DFT results

DFT-r2SCAN gives Pca2₁ HfO2 with Y on 12.5% and W on 6.25% of the cation sites (stress-free, Hf26Y4W2O64 SQS supercell, one configuration) (remark: not checked against measurements) a mean optical dielectric constant of 4.74.
r2SCAN-D4//ωB97X-D3(BJ) gives the gas-phase dissociation FeCpMe(CO)2 → FeCpMe(CO) + CO (remark: not checked against measurements) a 0 K bond dissociation energy of 1.84 eV.
r2SCAN molecular dynamics predicts that the recoil ejection of H from the surface of aminated m-HfO2(001) (μ-NH2: 3.8 per nm², μ-OH: 3.8 per nm²) (6.002 eV H recoil perpendicular to and away from the surface, site 1.39 Å below the outermost atom, 1 H–O surface bond, cell area 1.06 nm², 0 K, one run) has a ΔE_pot at 1.63 fs of 1.06 eV, a ΔE_pot at 3.59 fs of 3.20 eV, a ΔE_pot at 6.4 fs of 4.73 eV, a ΔE_pot at 13.51 fs of 5.25 eV, a ΔE_pot at 23.12 fs of 5.26 eV and a ΔE_pot at 32.08 fs of 5.24 eV.
DFT-r2SCAN predicts that an In atom (bonded to 6 O; 3.97 Å from the defect) at an O vacancy with one H 3.3 Å away (charge -1; as H on metal; the missing O was bonded to 3 In and 1 Zn; the metals nearest to the vacant site are In at 1.7 Å, In at 2.1 Å, In at 2.5 Å, In at 2.7 Å and Zn at 3.7 Å) in amorphous InGaZnO_x (In/Ga/Zn molar ratio 3/1/2) (remark: such values missed their lab check, which had only other elements; a learned potential made the glass; it may ionize in a larger cell; metals trap two of the electrons, and in HSE06 such forms are almost never as stable as charge +1) has a ¹¹⁵In C_Q of -264 MHz and an EFG asymmetry parameter η of 0.09.
DFT-r2SCAN gives Be on In's site next to Mg on In's site in zinc-blende InP (space group F-43m) (charge 0, Cs symmetry, local vibrational mode: the 2nd highest of 11 found about its light atoms) (remark: the defect has a further local mode, which wasn't calculated; further local modes may be missing) a mode frequency (harmonic) of 538 cm-1 and a harmonic wavenumber for a supercell of 64 lattice sites with single-k-point sampling of 537 cm-1.
HSE06 on r2SCAN geometries gives an In atom (bonded to 6 O; 2.59 Å from the defect) at an O vacancy (charge +2; the missing O was bonded to 3 In; nearest metals In at 2.3 Å, In at 2.3 Å, In at 2.6 Å, In at 3.0 Å and In at 3.5 Å) in a-In2O3 (remark: such values missed their lab check, which had only other elements; a learned potential made the glass; includes a lasting rearrangement of the glass) a ¹¹⁵In C_Q of 217 MHz.
DFT-r2SCAN predicts that cubic silicon carbide (SiC) (space group F-43m, cubic) (uniaxial strain ⊥ (111), zero transverse strain) has a ΔV/V0 at 16.5% tensile strain of 16.5 % and a ΔV/V0 at 18% tensile strain of 18.0 %.
optB86b-vdW on r2SCAN geometries predicts that tantalum on the iridium site in cubic IrAl (space group Pm-3m, cubic) (remark: not checked against measurements) has a Ta impurity formation energy, referenced to bulk Ta and bulk Ir of 2.63 eV.
DD-RSH-CAM gives magnesium on the gallium site in monoclinic ordered Ga0.125Al0.875N (space group Cm, monoclinic) (ordered phase of the alloy) (remark: a further charge may be stable; this method missed its lab check) a q_max (stable charge states) of 1 e.
RPBE//rev-vdW-DF2 gives the reaction TiCpCl3* → TiCl3* + (Cp)* on Si-terminated C54-TiSi2(111) precovered with 17.6 Ti per nm² (slab cell with a surface area of 1.36 nm²) (remark: DFT didn't follow the whole path; it binds differently on the clean surface) an ETS(covered) − ETS(clean), both relative to the gas phase of -3.83 eV.
RPBE on r2SCAN geometries gives vacancy-mediated migration of cadmium in orthorhombic titanium monosilicide (TiSi) (space group Pnma, orthorhombic) (on the Si site, paired with a V_Si, axes b < c < a) (remark: not checked against measurements) a solute–vacancy binding energy (positive = attractive) of 0.16 eV.
r2SCAN ΔSCF predicts that a Ga atom (with a share of the trapped electrons; neighbours O at 1.85, 1.90 and 1.92 Å; nearest metal Zn at 2.57 Å; 1.43 Å from the defect) at an O vacancy (charge 0; the missing O was bonded to 1 Ga and 3 Zn; nearest metals Ga at 1.4 Å, Zn at 1.7 Å, Zn at 1.7 Å, Zn at 2.3 Å and Zn at 3.3 Å) in amorphous InGaZnO_x (In/Ga/Zn molar ratio 1/1/2) (remark: not checked against measurements; a learned potential made the glass) has a Ga 2p BE shift vs. mean Ga BE of the defect-free film of -0.37 eV.